Computed values

one sulfur atom introduced into the amorphous Ti35Al15N50 structure (in one cell, at the highest saddle of the easiest endless path, with nearby atoms Al 2.25, Al 2.33, Ti 2.34, Ti 2.58, Ti 2.79 Å away, without zero-point energy) was studied in RPBE on rescaled r2SCAN geometries (remark: not checked against measurements; one hop may have a higher saddle; for H in metallic glasses such barriers are mostly above the measured ones; a learned potential made the glass), where its per-atom activation energy of the permeation coefficient with spin-triplet S2 gas as the reference equals 1.16 eV.